Simulation summary

Cl at the Σ11 (113)[11̄0] symmetric tilt grain boundary in fcc Cu, occupying Cu lattice sites, 3.14 solutes per nm² by LAK + Landauer transport (remark: the same calculation in r2SCAN missed its lab check on pure metals' clean boundaries; may not be converged) => solute-induced increase in specific grain boundary resistance 0.461 fΩ m², area-normalized resistance 0.528 fΩ m², average electron reflection coefficient 37.4 %, Landauer–Büttiker conductance per unit area 0.7079 ×10¹⁵ S/m²
MeSO3H adsorbed on bare Mo(110), undissociated, 0.89 molecules/nm² by r2SCAN+rVV10 (remark: at best metastable, as a reacted form is lower in r2SCAN+rVV10) => distortion energy of the surface on adsorption 0.12 eV, distortion energy of the adsorbate, E_dist,ads 0.27 eV, interaction energy of adsorbate and substrate frozen in their adsorbed geometries -1.58 eV, E_c^nl contribution to E_ads -0.41 eV
pair of neutral Cd and In atoms in vacuum, lowest state found, impact parameter b = 0, vs. E_cm by scalar-relativistic PBE0 (remark: not checked against measurements) => minimum approach distance at an energy of 1 eV 2.286 Å, minimum approach distance at an energy of 3 eV 2.070 Å, minimum approach distance at an energy of 10 eV 1.788 Å, minimum approach distance at an energy of 30 eV 1.521 Å, minimum approach distance at an energy of 100 eV 1.236 Å, minimum approach distance at an energy of 300 eV 0.975 Å
α-cristobalite SiO2(101) with 4.9 Si-H per nm², etch step (*O)3SiH + HF(g) + HF(g) → (*O)2SiHF + *OH + HF(g) (HF breaking the Si-O back bond, with a second HF as the proton's relay), 1.63 nm² slab model by r2SCAN+rVV10 => change in zero-point energy from the adsorbed reactant to the transition state -0.07 eV, ZPE correction to the transition-state energy relative to the separated reactants 0.09 eV, ΔE_ZPE (coadsorption of both molecules, before reaction) 0.15 eV, ZPE(separated products) − ZPE(separated reactants) 0.10 eV
the reaction CH3O* → HCHO* + H* on Sc/Si-terminated ScSi(010) (axes c < a < b) by rev-vdW-DF2 (remark: not checked against measurements) => ΔE of reaction with adsorbates at infinite separation 0.50 eV
gas-phase dissociation MoMeF → MoF + CH3 by r2SCAN-D4//ωB97X-D3(BJ) (remark: not checked against measurements) => bond dissociation energy at 0 K 2.31 eV
substitutional Ru at a site 4.6 Å below the Nb(110) surface by rev-vdW-DF2 (remark: this method missed its lab check on pure metals) => substitutional formation energy E_form (Ru supplied by solid ruthenium, Nb removed to solid niobium) -1.07 eV
a-In–Ga–Zn–O with cation ratio In:Ga:Zn = 1:1:4, O atom (bonded to 1 In and 3 Zn; 2.98 Å from the defect) at an O vacancy holding two H (charge 0; as two H on metals; the missing O was bonded to 1 Ga and 2 Zn; nearest metals Zn at 1.8 Å, Zn at 1.9 Å, Ga at 2.4 Å, Zn at 3.3 Å and Ga at 3.3 Å) by r2SCAN (remark: such values missed their lab check; a learned potential made the glass) => electric quadrupole coupling constant C_Q of the O-17 nucleus 2.00 MHz, quadrupolar asymmetry parameter η_Q 0.06
CH₃CHCH₂ adsorbed on the Rh(211) surface by RPBE//rev-vdW-DF2 (remark: the same calculation in rev-vdW-DF2 missed its lab check on binding energies) => Gibbs free energy change on adsorption (harmonic) at 200 °C and 10 Pa 0.50 eV, Gibbs free energy change on adsorption (harmonic) at 300 °C and 10 Pa 0.76 eV, Gibbs free energy change on adsorption (harmonic) at 400 °C and 10 Pa 1.01 eV
gas-phase dissociation HNEt2 → CH3CH2NHCH2CH2 + H, parent molecule: diethylamine by CCSD(T)//ωB97X-D3(BJ) (remark: not checked against measurements) => bond dissociation energy at 0 K 4.31 eV
amorphous SiO₂ (OH/Si = 1/6, modeled as Si₃₆O₇₅H₆), one CO2 molecule by r2SCAN on r2SCAN+rVV10 geometries (remark: not checked against measurements; the glass is a bond-switching model) => solution energy E_sol at the lowest-energy site (gas-phase reference, negative = bound, median over 5 simulation cells) -0.21 eV
a free-standing (011) film of 8 cation layers cut from polar orthorhombic (Pca21) HfO2, polar axis c, 1×2 cell, with 1 × (F⁻ added on the positive face and O replaced by F on the negative face) per 74 Å² cell by one-shot HSE06 on r2SCAN+rVV10 orbitals and geometries (remark: not checked against measurements; includes the effect of the field from its faces' net charge; rough, as the bare film leaves this phase) => energy of reaction of HF with the clean slab to give surface charges and H₂O, per charge pair (negative if downhill) -0.925 eV
clean W(110) surface, reaction Ta(NMe2)5 → Ta(NMe2)4* + NMe2* (Ta(NMe2)5 = pentakis(dimethylamido)tantalum) at a full inhibitor layer of aniline (bound by aniline → C6H6N* + ½ H2; 2.0 per nm²), 1.48 nm² supercell, gas pressure 10 Pa by transition-state theory on rev-vdW-DF2//r2SCAN+rVV10 (remark: not checked against measurements; a product has no bond to the surface, and might desorb; the product can fall back, so it assumes a further step that takes 1 s; with estimated vibrations) => log10 of the net turnover frequency in s⁻¹ at 150 °C, neglecting competing reactions -14.3, log10 of the net turnover frequency in s⁻¹ at 250 °C, neglecting competing reactions -13.1, log10 of the net turnover frequency in s⁻¹ at 350 °C, neglecting competing reactions -13.6
Si(001) surface covered with SiO₂, Si dangling bond (backed by three Si, a model of the Pb1 centre) near the interface, 0.6 Å into the Si from interface 2, total charge 0, reaction: Si• + H2 → Si-H + H by RPBE (remark: one path at one site in one model; the end is hardly a minimum; the products have a lower arrangement; the same calculation in HSE06 missed its lab check) => E_TS − E_FS 0.02 eV, reaction energy 1.12 eV
W_Ga-H complex near the a-HfO₂/a-InGa₃Zn₂O₈ interface, 1.5 Å deep in a-InGa₃Zn₂O₈, measured from interface 1 by HISS (remark: one site in one model; shallow levels aren't counted; includes a wider rearrangement of the stack) => lowest-formation-energy charge state with the Fermi level at the valence band edge of amorphous InGa₃Zn₂O₈ 4 e, q(E_F = E_CBM), a-InGa₃Zn₂O₈ 3 e
gaseous Mo(cod), name: (1,5-cyclooctadiene)molybdenum by B2GP-PLYP-D3(BJ)//ωB97X-D3(BJ) (remark: the singlet is spin-contaminated, so the true gap is probably about twice this) => triplet-to-singlet electronic energy change 0.22 eV
three-coordinated Si defect (2 × N, 1 × O neighbors) near the interface of Si(001) with Si₂N₂O, 3.5 Å into the amorphous Si2N2O from interface 1, total charge 0, reaction: Si• + HF → Si-F + H by r2SCAN+rVV10 (remark: one path at one site in one model; the released atom ends up bonded, not free; an end point may not be fully relaxed; not checked against measurements) => E_a,fwd 0.91 eV, E_TS − E_FS 1.51 eV, reaction energy -0.61 eV
Si, aluminum-vacancy complex (Al(Si)–V(Si)), charge 0, spin 1/2, about C2h symmetry, nucleus: Si with 4 Si at 2.35 to 2.36 Å, 3.96 Å from the atom with the most spin, mean of 4 alike by HSE06 (remark: sensitive to the k-mesh; the isotropic part lacks core polarization) => smallest-magnitude principal value of the ²⁹Si hyperfine tensor -4.95 MHz, ²⁹Si principal hyperfine coupling constant (intermediate in magnitude) -5.24 MHz, largest-magnitude principal value of the ²⁹Si hyperfine tensor -14.1 MHz
HfCl₄ adsorbed at the bare (101̄0) facet of GaN, undissociated, 1.01 molecules/nm² by r2SCAN+rVV10 => net Bader charge of the adsorbate -0.17 e, ΔE_vac on adsorption 0.26 eV
bare CoSi₂(111) slab whose topmost trilayer is Si–Co–Si, Cl atom (in C2H6ClSi; bonded to Si) of reacted SiMe2Cl2 (split into C2H6ClSi (on Co) and Cl (on Co and Si)), surface concentration Γ = 0.91 nm⁻² by r2SCAN ΔSCF on r2SCAN+rVV10 geometries (remark: its lab check passed, but had no case like this; other products may be lower) => binding energy E_b of the chlorine 2p3/2 level with respect to the Fermi energy after calibration to one experimental line 198.22 eV
hydroxylated α-Al₂O₃(0001) (15.3 bridging OH/nm²), O atom (in Cl3MoO; bonded to Mo) of the adsorbed product of the step O-H* + MoOCl4 → O-MoOCl3* + HCl, surface concentration Γ = 0.73 nm⁻² by HSE06 ΔSCF on r2SCAN+rVV10 geometries (remark: its lab check passed, but had no case like this; the product may have lower forms; less sure, as electrons probably drifted into a level that the hole pulls down) => O 1s BE (vs. E_vac of the adsorbate-free surface, one-point calibration to experiment) 535.18 eV, oxygen 1s core-electron binding energy shift (ΔCEBE) from the same level in the substrate 1.03 eV
polar orthorhombic HfO₂ (space group 29) with cation-site Gd at 6.25% and compensating O vacancies on 1.56% of the O sublattice, ε_biax = -2%, (111) film, one Hf₃₀Gd₂O₆₃ SQS, monodomain, axes: 1 long, 3 along P (P = 0 in fluorite) by PBEsol (remark: not checked against measurements) => d33,f along the film normal -3.21 pm/V
O interstitial in 4:1:1 (In:Ga:Zn) amorphous In-Ga-Zn oxide, at a site where it rests at charge 0 as a peroxide ion, with O bonded to Ga at 1.94 Å, Zn at 2.11 Å, In at 2.47 Å, and O bonded to In at 2.25 Å, In at 2.29 Å by HSE06 (remark: a learned potential made the glass; not checked against measurements, and a related check on crystals missed; a single hole may be bound too weakly; one site in one model) => E_CBM - E(1-/0) 0.79 eV, E_CBM - E(2-/1-) 0.60 eV, E(1-/0) - E_VBM 1.44 eV, E(2-/1-) - E_VBM 1.63 eV
gas-phase reaction YFCl2 → YCl2 + F by PBE0-D3(BJ) (remark: not checked against measurements) => enthalpy of bond dissociation at 298 K 644.4 kJ/mol, ΔS(298 K, 1 bar) for the reaction 128 J/(mol K)
Bernal-stacked bilayer BN in the parallel Ab Bc configuration, at 8 GPa vertical pressure, sites listed from the bottom up, capitals for anions by HSE06-D3(BJ) on r2SCAN+rVV10 geometries (remark: not checked against measurements) => change in electrostatic potential from the bottom vacuum to the top vacuum 285.7 mV
zinc-blende GaAs (F-43m), interstitial N, charge -1, no free-carrier scattering, 1e20 defects/cm³ by r2SCAN + T-matrix and Boltzmann transport (remark: this method missed its lab check on dopants that give free carriers; the defect's scattering is probably a little low; rough, as an atom is too loosely held to be harmonic) => κ_L at 200 K 23.6 W/mK, κ_L at 400 K 14.7 W/mK, κ_L at 600 K 10.8 W/mK
additional ruthenium atom in the amorphous LaAlO₃ matrix, E_F = (E_VBM + E_CBM)/2 by r2SCAN+rVV10 on r2SCAN geometries (remark: not checked against measurements; a learned potential made the glass) => minimum-energy charge state q 2 e
tetragonal Al₂Cu (No. 140), Ti_Al + H_i defect complex, θ phase structure, 96-site supercell, 3.87 Å apart, sharing 1 host neighbour, H beside 2 Al by RPBE on rescaled r2SCAN geometries (remark: not checked against measurements; the interaction reaches far, so further shells and periodic images may matter) => pair binding energy (positive when binding is favorable) 0.102 eV
hexagonal N₄Si₃ (No. 176), structure type β-Si₃N₄, shear loading on (011̄0) parallel to [21̄1̄0], other σ_ij = 0 by r2SCAN (remark: past the peak, where the crystal may have given way) => length of the most stretched Si–N bond at 20.6% shear strain 1.790 Å
formation of the neutral complex [Zn(C₃H₅NO₂S)(H₂O)₂] from [Zn(H₂O)₆]²⁺ and C₃H₅NO₂S²⁻ with release of 4 H₂O in aqueous solution, ligand, in any protonation state: L-cysteinate by PBE0-D3(BJ)/SMD//B3LYP-D4 with 12 explicit outer waters (remark: the same calculation in ωB97M-V/SMD missed its lab check; the method's mean absolute error on like measurements is 2.2 log units) => log₁₀ K_bind (25 °C) 16.3
aqueous cleavage of the Si-O bond of SiF3-OAs(OH)2 (a cluster model of arsenic-doped oxide) by acid hydrolysis with H3O⁺, extra explicit waters: 3, etchant: 1 M, mechanism: associative by r2SCAN-D4/SMD//B3LYP-D4 (remark: this method missed its lab check; probably too high, as the hydronium must stay beside the bond) => ΔG_RC relative to isolated reactants (T = 25 °C) 30.8 kJ/mol, ΔG of TS1 for Si-O bond formation at 25 °C with respect to the separate reactants 41.4 kJ/mol, Gibbs energy change from the separated reactants to the first intermediate (adduct) at 25 °C 33.9 kJ/mol, Gibbs free energy change from the isolated reactants to the second transition state (hydrogen transfer) at 25 °C 45.3 kJ/mol, ΔG(IM2) relative to isolated reactants (adduct, T = 25 °C) 44.7 kJ/mol, free energy of adduct intermediate IM3 with respect to the isolated reactants at 25 °C 38.0 kJ/mol
InGaZnO4 (P2/m), Si on Ga's site next to a vacancy of O, Ga and Zn ordered in rows, charge +1, C1 but nearly Cs symmetry, local vibrational mode: the 2nd highest of 4, mainly a stretch of O-Si by r2SCAN => normalized kinetic energy distribution (KED) weight in the mode for a neighboring O atom 1.64 Å away from the defect's Si 0.57, fraction of the mode's kinetic energy localized on the defect's Si atom 0.33, normalized kinetic energy distribution (KED) weight in the mode for a neighboring O atom 1.63 Å away from the defect's Si 0.04, normalized kinetic energy distribution (KED) weight in the mode for a neighboring O atom 1.65 Å away from the defect's Si 0.02